When monoclinic Ag3AuSn (Cm) is calculated with r²SCAN-L (remark: doubtful: it includes the strain energy of another functional's geometry), the formation enthalpy is 0.0 eV/atom.
We ran DFT-r2SCAN on Ge3Se4O2 (P1) (+2.4% biaxial strain in the (010) plane) and found that its d_max from Ge to its first coordination shell is 1.787 Å and its strain component in the direction normal to (010) is -1.684 %.